Simulation summary

[B3LYP-D4/C-PCM] the second transition state in the aqueous cleavage of the Si-N bond of Si(OH)2-NH in the ring Si(OH)2NH(SiH2NH)2 (a cluster model of silicon nitride) by H3PO4, 3 further explicit waters, etchant at 1 mol/L, associative path; at this point: H transfer: interatomic distance r(Si-N) for the bond to the departing group = 2.050 Å, magnitude of the imaginary vibrational frequency = 864 cm-1
[B3LYP-D4/C-PCM] second transition state for cleavage of the Si–N bond in the SiCN cluster model Si(CH3)(NH2)2-NHSiH3 by OH⁻ in water, 3 further explicit waters, etchant at 1 mol/L, associative path; at this point: Si-N breaks and H transfer: interatomic distance r(Si-N) for the bond to the departing group = 2.057 Å, magnitude of the imaginary vibrational frequency = 1077 cm-1